DFT results

A 2D sheet of In2Bi2Sb2Te9 was studied in HSE06, where its calculated largest eigenvalue gap in the neighborhood of the Fermi level equals 0.701 eV and its calculated ε(lowest unoccupied) − ε(highest occupied) equals 0.701 eV. Within HSE06, Ga3InPAs3 (space group #38) is found to have a calculated largest eigenvalue gap in the neighborhood of the Fermi level of 0.846 eV and a calculated ε(lowest unoccupied) − ε(highest occupied) of 0.846 eV. I substituting for S (next to 2 Ac, 1 La and 3 Rb) in Rb2AcLaS4 (space group P2/m) (1 in 16) was studied in r2SCAN-L, where its calculated largest eigenvalue gap in the neighborhood of the Fermi level equals 2.853 eV and its calculated ε(lowest unoccupied) − ε(highest occupied) equals 0.000 eV. A neutral Ga vacancy (site 2 of 2) in CdGa4O7 (space group C2/c) (24-atom cell) was studied in evGW0@r2SCAN, where its calculated largest eigenvalue gap in the neighborhood of the Fermi level equals 3.041 eV and its calculated ε(lowest unoccupied) − ε(highest occupied) equals 3.041 eV. A neutral O vacancy (next to 3 Mg and 1 Sn) in Mg3ZnSn2O8 (space group Imm2) (28-atom cell) was studied in PBEsol, where its calculated largest eigenvalue gap in the neighborhood of the Fermi level equals 1.338 eV and its calculated ε(lowest unoccupied) − ε(highest occupied) equals 1.338 eV. Within DD-r2SCANH, Ru substituting for Si in akimotoite (MgSiO3) (space group R-3) (1 in 14) (remark: doubtful) is found to have a calculated largest eigenvalue gap in the neighborhood of the Fermi level of 4.703 eV. Experimentally, undoped MgSiO3 (enstatite, Pbca) has a band gap of 8.8 eV (300 K, normal-incidence specular reflectance). A neutral Na vacancy in CsNa2As (space group Pmmn) (32-atom cell) was studied in PBEsol, where its calculated largest eigenvalue gap in the neighborhood of the Fermi level equals 0.241 eV and its calculated ε(lowest unoccupied) − ε(highest occupied) equals 0.000 eV. Within TM, wurtzite-stannite Cu2MgSiSe4 is found to have a calculated largest eigenvalue gap in the neighborhood of the Fermi level of 1.101 eV and a calculated ε(lowest unoccupied) − ε(highest occupied) of 1.101 eV. Within HSE06, a substitutional gold impurity at the zinc site (site 3 of 5) in Zn5MgS5Se (space group #6) (substituted fraction x = 1/20) is found to have a calculated largest eigenvalue gap in the neighborhood of the Fermi level of 2.098 eV, a calculated ε(lowest unoccupied) − ε(highest occupied) of 0.615 eV, a M_tot per cell of 1 Bohr magnetons and a maximum spin magnetic moment on a single atom of 0.288 Bohr magnetons. A neutral oxygen interstitial in TiNaKF6 (space group #149) (27-atom host supercell) was studied in GW (G₀W₀@r2SCAN), where its calculated largest eigenvalue gap in the neighborhood of the Fermi level equals 7.550 eV and its calculated ε(lowest unoccupied) − ε(highest occupied) equals 7.550 eV. Within DD-RSH-CAM, a substitutional sulfur impurity at the oxygen site (2-fold site) in H8CdCuO4Cl4 (space group #2) (substituted fraction x = 1/8) (remark: doubtful) is found to have a calculated largest eigenvalue gap in the neighborhood of the Fermi level of 6.067 eV. A neutral missing carbon atom in CuCsC2 (space group #131) (32-atom host supercell) was studied in HSE06, where its calculated largest eigenvalue gap in the neighborhood of the Fermi level equals 2.407 eV, its calculated ε(lowest unoccupied) − ε(highest occupied) equals 2.407 eV and its M_tot per cell equals 2 Bohr magnetons. Within SOGGA11-X, In3Al5P8 (space group R3m) is found to have a calculated largest eigenvalue gap in the neighborhood of the Fermi level of 3.752 eV and a calculated ε(lowest unoccupied) − ε(highest occupied) of 3.752 eV. Within HSE06, a substitutional indium impurity at the tantalum site in LiNbO3-type TaLiO3 (substituted fraction x = 1/8) is found to have a calculated largest eigenvalue gap in the neighborhood of the Fermi level of 3.304 eV, a calculated ε(lowest unoccupied) − ε(highest occupied) of 1.183 eV, a M_tot per cell of 2 Bohr magnetons and a maximum spin magnetic moment on a single atom of 0.571 Bohr magnetons. Experiment gives undoped TaLiO3 (R3c) a band gap of 4.7 eV. Within HSE06, a substitutional indium impurity at the zinc site (site 4 of 6) in Zn3S2Se (space group #6) (substituted fraction x = 1/12) is found to have a calculated largest eigenvalue gap in the neighborhood of the Fermi level of 2.010 eV and a calculated ε(lowest unoccupied) − ε(highest occupied) of 0.000 eV. Within B3LYP, Rh substituting for Ir in IrAs3 (space group Im-3) (1 in 8) is found to have a calculated largest eigenvalue gap in the neighborhood of the Fermi level of 0.888 eV and a calculated ε(lowest unoccupied) − ε(highest occupied) of 0.888 eV. Within HSE06, a substitutional gallium impurity at the zinc site (site 2 of 2) in ZnCdMgO3 (space group #10) (12.5% Ga doping) is found to have a calculated largest eigenvalue gap in the neighborhood of the Fermi level of 1.839 eV and a calculated ε(lowest unoccupied) − ε(highest occupied) of 0.000 eV. A substitutional ruthenium impurity at the magnesium site in MgC2 (space group #136) (substituted fraction x = 1/16) was studied in HSE06, where its calculated largest eigenvalue gap in the neighborhood of the Fermi level equals 2.904 eV and its calculated ε(lowest unoccupied) − ε(highest occupied) equals 2.904 eV. A 2D sheet of Ga4TeSeS2 was studied in HSEsol, where its calculated largest eigenvalue gap in the neighborhood of the Fermi level equals 2.270 eV and its calculated ε(lowest unoccupied) − ε(highest occupied) equals 2.270 eV. A substitutional silver impurity at the magnesium site in Cr3InMg2S8 (space group #166) (substituted fraction x = 1/4) was studied in HSE06 (remark: not the ground state), where its calculated largest eigenvalue gap in the neighborhood of the Fermi level equals 1.421 eV, its calculated ε(lowest unoccupied) − ε(highest occupied) equals 0.000 eV, its M_tot per cell equals 17 Bohr magnetons and its maximum spin magnetic moment on a single atom equals 3.060 Bohr magnetons. Within r2SCAN+D3(BJ), TeSe2 (space group C2) is found to have a calculated largest eigenvalue gap in the neighborhood of the Fermi level of 0.816 eV and a calculated ε(lowest unoccupied) − ε(highest occupied) of 0.816 eV. Neutral sulfur on the selenium site in Zn2MgS2Se (space group #8) (36-atom host supercell) was studied in DD-r2SCANH, where its calculated largest eigenvalue gap in the neighborhood of the Fermi level equals 3.951 eV and its calculated ε(lowest unoccupied) − ε(highest occupied) equals 3.951 eV. Within DD-r2SCANH, Cd4Zn3Te7 (space group Imm2) is found to have a calculated largest eigenvalue gap in the neighborhood of the Fermi level of 1.841 eV and a calculated ε(lowest unoccupied) − ε(highest occupied) of 1.841 eV. Ag substituting for Si (site 1 of 3) in open-framework Si (Si24) (space group Cmcm) (4.17% Ag) was studied in SCC-DFTB (tight binding), where its calculated largest eigenvalue gap in the neighborhood of the Fermi level equals 0.519 eV and its calculated ε(lowest unoccupied) − ε(highest occupied) equals 0.000 eV. When undoped Si (orthorhombic o-Si24 (CAS zeolite type), Cmcm) is measured, the band gap is 1.3 eV (quasidirect, approximate).